PBEsol+SOC run on Pu2Pt2Sn (space group No. 127) finished: total magnetic moment per atom = 1.83 Bohr magnetons per atom
DFT (LDA) run on double perovskite Sr2NiReO6 finished: total magnetic moment per atom = 0.17 Bohr magnetons per atom
DFT-PBEsol run on μ-Nb6Co7 (space group R-3m), at 5 GPa finished: total magnetic moment per atom = 0.06 Bohr magnetons per atom
DFT (r2SCAN) run on Nb2Co (space group P-3m1) finished: total magnetic moment per atom = 0.46 Bohr magnetons per atom
SCAN+rVV10 run on Ru3Ni2 (space group No. 166), fixed Co3Ni2 cell finished: total magnetic moment per atom = 0.21 Bohr magnetons per atom
MS-PBEl run on Sr2CoPd3Zn4 (space group No. 115) finished: total magnetic moment per atom = 0.16 Bohr magnetons per atom
DFT (r2SCAN) run on KNaMnCl6 (space group C2), spins 120° spiral finished: total magnetic moment per atom = 0.00 Bohr magnetons per atom
HISS run on Fe3Pt12Al (space group No. 123), +2.25% (001) biaxial strain finished: total magnetic moment per atom = 0.48 Bohr magnetons per atom